MgZnRh2N2 (P4/mmm, tetragonal) / SG4 / heat of formation -0.01 eV/atom
Ti2HfSn (Cmcm) / HSE06 / heat of formation -0.34 eV/atom
NaLi2F3 (Immm, orthorhombic) / HSE06 / heat of formation -2.94 eV/atom
Cs4RbCuO2Te (P4/mmm, tetragonal) / PBEsol / heat of formation -1.06 eV/atom